formula, space group, measured, method, remark, energy of formation [eV per atom]
monoclinic Hg2Pb3Se5, "C2/m, no. 12", -, WC, doubtful: it includes the strain energy of another functional's geometry, -0.35
tetragonal SiGa, "I-4m2, no. 119", -, DFT (r2SCAN), -, 0.36
rock-salt BaS, Fm-3m, formation enthalpy = -111.2 kcal/mol (291 K), DFT (PBE), -, -2.11
orthorhombic Pt3Co3Fe2, "Fmmm, no. 69", -, DFT (PBE), doubtful: it includes the strain energy of another functional's geometry, -0.12
YSc2N3, P-3m1, -, SevenNet-l3i5 (machine-learned potential), -, -1.83
Mg3P2, P-3m1, "Mg3P2 (cubic, Ia-3): formation enthalpy = -466 kJ/mol, or -0.966 eV/atom", PET-OMAD-S (machine-learned potential), -, -0.64
C15 Al2Lu, -, -, PET-OMat-S (machine-learned potential), -, -0.49
TiNb2N3, P-3m1, -, PET-OMat-S (machine-learned potential), -, -1.21
orthorhombic ordered Ta0.5Nb0.5Sb, "Imm2, no. 44", -, DFT-LDA, -, -0.12
orthorhombic ordered GeS0.4Se0.6, "Immm, no. 71", -, MACE-MPA-0 (machine-learned potential), -, -0.21
hexagonal Ga2CaP2, "P6_3/mmc, no. 194", -, PET-OMAD-S (machine-learned potential), -, -0.69
NaMoN3, Pm-3m, -, DFT (PBEsol), doubtful: it includes the strain energy of another functional's geometry, -0.02
AuPd3In4, P3m1, -, DFT-LDA, doubtful: it includes the strain energy of another functional's geometry, -0.20
monoclinic ordered Sn0.5Ge0.5Sb2Se4, "Cm, no. 8", -, PET-OMat-S (machine-learned potential), -, -0.21
tetragonal Al2FeMn, "P4/mmm, no. 123", -, optB86b-vdW, doubtful: it includes the strain energy of another functional's geometry, -0.31
orthorhombic ordered Hf0.25Zr0.75O2, "Pmm2, no. 25", -, DFT-LDA, -, -3.90